Formula  Space group  System  experimental value  Functional  Remark  Result
rhombohedral BiSbSeTe₂  R3m  free-standing 2D crystal, 2 layers thick  -  rSCAN  -  m_h* (harmonic average over directions) 0.704 m0
rhombohedral Ta₆V₇  R3̄m  -  -  PET-OMat-S (machine-learned potential)  -  bulk modulus 182 GPa
B-type Sc2O3  C2/m  P substituting for O (site 3 of 5), 1 in 27  undoped Sc2O3 (Ia-3): band gap 6.0 eV (approximate)  GGA-PBEsol  -  calculated max. energy gap near E_F 1.300 eV; calculated highest occupied to lowest unoccupied eigenvalue gap 0.160 eV
trigonal F₂O₆P₂Ti  P3̄m1  free-standing 2D crystal, 2 layers thick  -  r²SCAN  -  electron affinity χ 5.30 eV
monoclinic BrRhTe  C2/m  free-standing 2D crystal, 1-layer slab  -  HSE06+D3  -  cleavage energy 0.25 J/m²
monoclinic In₄S₃Sc₂Te₅  Pm  -  -  rev-vdW-DF2  doubtful: the cell and its end members may not have kept one structure  mixing enthalpy with respect to R3̄m ScIn₂Te₄ and R3̄m ScIn₂S₄ 14.30 meV/atom
Mg2Cd3SeTe4  R3m  (11-20) surface, 4.5 Å film  -  HSE12  -  ionization energy 6.35 eV
Co₅Ga₆Ni  -  (010)-cut slab, around 12 Å thick, {110} surface in the parent cubic setting, substitutional Rh on the outermost Co sites  -  mBEEF  -  calculated electronic band gap 0.00 eV
tetragonal HfRh₂Zn  P4/mmm  neutral Zn(Rh), 32-atom supercell, referenced to the pure elements  -  SevenNet-0 (machine-learned potential)  -  E_form 1.25 eV
montroydite (mercury monoxide)  Pnma  Mn(Hg), substitution level 1/16  undoped HgO (Pnma): band gap 2.2 eV  HISS  doubtful: the moment doesn't fit the electron count, so bands are partly filled on this k-mesh  calculated max. energy gap near E_F 2.237 eV; calculated highest occupied to lowest unoccupied eigenvalue gap 0.000 eV; total spin magnetic moment of the cell 4 Bohr magnetons; largest single-site spin moment (m_max) 3.510 Bohr magnetons
rhombohedral HfS₃Se₃Zr₂  R3  free-standing 2D crystal, 2 layers thick  -  r2SCAN+D3(BJ)  -  electron effective mass 0.47 m0
orthorhombic BaCoNd₂O₅  Immm  (1 0 0) face, d_slab = 3.7 Å  -  PBEsol+SOC  -  electron work function 2.61 eV
monoclinic Hf₂NbS₈Zr  Pm  neutral Sᵢ, 24-atom simulation cell  -  LDA  -  density of states within about 0.4 eV of the Fermi energy 0.203 states/eV per atom
rhombohedral AlC₃Ti₅V  R3m  -  -  GGA-PBEsol  -  lattice parameter a 3.004 Å; unit-cell parameter c 48.44 Å
tetragonal Ge₂InYb₂  P4/mbm  Cd(In), substitution level 1/6  -  SOGGA  doubtful: it includes the strain energy of another functional's geometry  energy of substitution 0.20 eV
trigonal BGa₃N₃P  P3m1  (112̄0) face, d_slab = 4.8 Å  -  GGA-PBEsol  -  electron affinity χ 4.35 eV
tetragonal AsBa₄F₄P₃Ru₄  I4mm  -  -  r²SCAN  -  cell volume per atom 19.8 Å³/atom
PdSn6Bi2  P31m  neutral Sn vacancy (2-fold site), 27-atom cell  -  HSE  -  density of states within about 0.4 eV of the Fermi energy 0.412 states/eV per atom
BeAg2SnS4  I-4  (100) surface, 11.3 Å film  -  GGA-PBEsol  -  electron affinity χ 4.13 eV
monoclinic AlGa₃O₁₆Sb₄  C2  -  -  SevenNet-l3i5 (machine-learned potential)  -  polycrystalline transverse sound velocity 3.850 km s⁻¹; Debye characteristic temperature from elastic data 576.6 K
orthorhombic silver thioaluminate  Pna2₁  (1 0 0) face, d_slab = 9.9 Å  -  r2SCAN+D4  -  E_surf 0.65 J/m²
Pt5SSe9  P3m1  neutral Se vacancy (site 2 of 9), 60-atom cell  -  r2SCAN+D3(BJ)  -  mean outward NN displacement Δr around the defect 0.053 Å; largest atomic shift in the host crystal 0.112 Å
monoclinic BBiCaS₄  C2/m  -  -  PET-OMat-S+D3(BJ) (machine-learned potential)  -  enthalpy of formation -0.97 eV atom⁻¹
trigonal Al₂Ga₂NP₃  P3m1  (112̄0) face, d_slab = 9.2 Å  -  PBEsol+D3  -  calculated direct band gap 1.557 eV
trigonal Co₃Ni₂Pd  P3m1  -  -  r2SCAN+rVV10  doubtful: it includes the strain energy of another functional's geometry  enthalpy of formation 0.07 eV atom⁻¹
cubic AlNbRu₂  Fm3̄m  -  -  SOGGA  -  density of states within about 0.4 eV of the Fermi energy 0.125 states/eV per atom
trigonal Ag₂Au₇  P3̄1m  (0001) face, d_slab = 14.2 Å  -  r²SCAN  -  mean distance to the closest neighbouring atom 2.892 Å; slab thickness between the outermost nuclei 11.95 Å; shortest interatomic distance d_min 2.889 Å
trigonal AsGa₃In₃P₅  P3m1  -  -  HSE06+D3(BJ)  -  calculated max. energy gap near E_F 1.457 eV; calculated highest occupied to lowest unoccupied eigenvalue gap 1.457 eV
NbV2Mo  P4/mmm  (110) surface, 4.3 Å film  -  PET-OMAD-S (machine-learned potential)  -  E_surf 2.42 J/m²
infinite-layer CuO₂Sr  P4/mmm  Ge(Cu), substitution level 1/8  -  r²SCAN  -  lattice parameter a 3.943 Å; unit-cell parameter c 3.424 Å; average nearest-neighbor distance at the 4-coordinate dopant site 1.848 Å; relative change in volume per atom 1.233 %
cubic perovskite potassium metatantalate  -  Sr(K), substitution level 1/8  undoped KTaO3 (perovskite, Pm-3m): band gap 3.5 eV (approximate)  optB86b-vdW  -  calculated max. energy gap near E_F 2.310 eV; calculated highest occupied to lowest unoccupied eigenvalue gap 0.000 eV
orthorhombic AsNiPt₅  Pmmm  Sn(As), substitution level 1/4  -  GGA-PBEsol  -  lattice parameter a 3.837 Å; b-axis length 3.846 Å; unit-cell parameter c 7.340 Å; average nearest-neighbor distance at the 8-coordinate dopant site 2.647 Å; relative change in volume per atom 1.887 %